Simulation summary

With r²SCAN, we obtain for Ga3Cs2 in I4/mmm an E_form of -0.22 eV atom⁻¹.

Calculations on Ba3Pd2Ge4 in C2/m with r²SCAN yield an E_form of -0.72 eV atom⁻¹.

Calculations on Fe4ThP2 in Pnnm with r²SCAN yield an E_form of -0.59 eV atom⁻¹.

Calculations on VAgF5 in C2/c with r2SCAN+U yield an E_form of -2.51 eV atom⁻¹.

Calculations on Ir12NiMn3 in P4/mmm with r²SCAN yield an E_form of -0.15 eV atom⁻¹.

With r²SCAN, we obtain for BaNiPdGe2 in I-4m2 an E_form of -0.56 eV atom⁻¹.

With r2SCAN+U+rVV10, we obtain for NiCs2I4 in Cmmm an E_form of -1.01 eV atom⁻¹.

With r²SCAN, we obtain for Pd2BaSi2 in Cmcm an E_form of -0.75 eV atom⁻¹.